{"compound": "Ba2SrWO6", "space_group": "C2/m", "system": "(010) surface, 6.0 Å film", "method": "WC", "VBM depth below vacuum [eV]": 4.19}
{"compound": "monoclinic Sn3GaPt2Ca2", "space_group": "Cm, monoclinic", "method": "HSE06", "density of electronic states g(E) within roughly 0.4 eV on either side of the Fermi level [states/eV per atom]": 0.278}
{"compound": "tetragonal ZnIr3Ru2", "space_group": "P4/mmm, tetragonal", "method": "PBEsol", "elastic constant C33 [GPa]": 426.8, "elastic constant C44 [GPa]": 157.8, "Poisson's ratio (Voigt–Reuss–Hill average)": 0.263, "longitudinal wave velocity of the polycrystalline aggregate [km s⁻¹]": 5.549, "S-wave velocity of the polycrystalline material [km s⁻¹]": 3.148, "Debye temperature (elastic) [K]": 435.5}
{"compound": "tetragonal Al2PtRu", "space_group": "P4/mmm, tetragonal", "system": "palladium-for-platinum substitution, sublattice concentration 1/8", "method": "optPBE-vdW", "remark": "doubtful: it includes the strain energy of another functional's geometry", "substitution energy [eV]": 0.36}
{"compound": "tetragonal Al2CoRu2", "space_group": "I4/mmm, tetragonal", "system": "(001)-oriented surface, thickness t = 14.0 Å", "method": "PBEsol", "density of electronic states g(E) within roughly 0.2 eV on either side of the Fermi level [states/eV per atom]": 0.838, "spin polarization around the Fermi energy [%]": -27.95, "largest atomic spin magnetic moment [μB]": 1.898}
{"compound": "TiRuIrAl", "space_group": "F-43m", "method": "r2SCAN", "average volume per atom [Å³ per atom]": 13.9}
{"compound": "tetragonal Cu2LuO4", "space_group": "I41/a, tetragonal", "method": "PBEsol", "formation energy from the elements [eV/atom]": -1.74}
{"compound": "NbSe2Br2", "space_group": "C2/m", "method": "HISS+SOC", "electron effective mass [m0]": 1.21}
{"compound": "orthorhombic AlGaIn4Sb6", "space_group": "Pmm2, orthorhombic", "system": "lead-for-indium substitution (site 2 of 4), sublattice concentration 1/8", "method": "SevenNet-0 (machine-learned potential)", "substitution energy [eV]": 0.09}
{"compound": "monoclinic SnKFI2", "space_group": "P21/m, monoclinic", "system": "tellurium-for-iodine substitution (5-fold site), sublattice concentration 1/12", "method": "ωB97X", "remark": "doubtful", "calculated width of the largest electronic gap close to EF [eV]": 5.103}
{"compound": "rhombohedral Pd3Se8", "space_group": "R-3, rhombohedral", "system": "copper-for-palladium substitution, sublattice concentration 1/9", "method": "r2SCAN+rVV10", "substitution energy [eV]": 0.50}
{"compound": "tetragonal MoV2O6", "space_group": "P42/mnm, tetragonal", "system": "(001)-oriented surface, thickness t = 16.5 Å", "method": "r2SCAN", "net spin moment [Bohr magnetons per atom]": 0.44}